Crystal	Space group	Case	Method	Result
rhombohedral HfZrH4	R-3m	-	PET-MAD-S 1.6 (machine-learned potential)	elastic constant C44 23.48 GPa; Poisson's ratio (Hill average) 0.388; longitudinal speed of sound in a polycrystal 4.054 km/s; transverse speed of sound in a polycrystal 1.732 km/s; elastic Debye temperature 280.2 K
tetragonal AgYTe2	I-42d	-	PET-OMat-S (machine-learned potential)	elastic constant C44 5.45 GPa; highest zone-centre vibration of the computed cell 174.6 cm⁻¹; Poisson's ratio (Hill average) 0.436; longitudinal speed of sound in a polycrystal 2.815 km/s; transverse speed of sound in a polycrystal 0.945 km/s; elastic Debye temperature 95.48 K
DyLuIr6B4	P6/mmm	1 + 1 superlattice	PET-OMat-S (machine-learned potential)	elastic constant C44 126.9 GPa; Poisson's ratio (Hill average) 0.298; longitudinal speed of sound in a polycrystal 5.082 km/s; transverse speed of sound in a polycrystal 2.728 km/s; elastic Debye temperature 381.3 K
TaNb5C3N3	P-62m	2 + 2 superlattice	SevenNet-0 (machine-learned potential)	elastic constant C44 92.55 GPa; Poisson's ratio (Hill average) 0.355; longitudinal speed of sound in a polycrystal 6.599 km/s; transverse speed of sound in a polycrystal 3.128 km/s; elastic Debye temperature 468.3 K